compound	space group	case	method	remark	result
reaction Ru(EtCp)2* → Ru(EtCp)* + (EtCp)* on Ru(10-11)	-	-	RPBE//rev-vdW-DF2	the saddle is mainly another motion than the bond's breaking; the reactant is unbound in this method, so this means little	energy barrier for the surface reaction from the adsorbed initial state 1.43 eV
Al(CH3CH(CH2)CH3)2* + TaCl5* → Al(CH3CH(CH2)CH3)2Cl* + TaCl4* on the Al-terminated Al3Ta(110) surface	-	-	RPBE//rev-vdW-DF2	a lower minimum lies just before the saddle	E_act vs. separately adsorbed reactants 0.39 eV
hydroxylated m-ZrO2(-111) with 4.5 × 10¹⁴ bridging OH/cm²	-	reaction [C5H13O2Si]* + Ru(EtCp)2 → EtCp* + [C5H13O2Si]Ru(EtCp)* (Ru(EtCp)2 = bis(ethylcyclopentadienyl)ruthenium) at a full inhibitor layer of trimethoxy(propyl)silane (bound by Si(nPr)(OMe)3 + H* → SiC5H13O2* + CH4O; 2.3 per nm²), A = 1.33 nm² per cell	rev-vdW-DF2//r2SCAN+rVV10	not checked against measurements; from a constrained structure, not a true saddle	apparent activation energy relative to the separated reactants 4.85 eV; surface reaction barrier starting from the adsorbed state 5.42 eV
LaRh2Si2	I4/mmm	r2SCAN structure	HSE06	-	⟨vF⟩ 7.21 ×10⁵ m/s